DFT-PBEsol gives wurtzite LiCl (biaxial ε_∥ = -1.6%, (0001) plane) an elastic strain energy of 1.415 meV/atom and a ⟨σ_∥⟩ (tension positive) of -0.631 GPa.
PBE+D3(BJ) predicts that rhombohedral CdZnO2 [No. 160] (biaxial ε_∥ = +1%, (0001) plane) has an elastic strain energy of 1.341 meV/atom and a ⟨σ_∥⟩ (tension positive) of 1.515 GPa.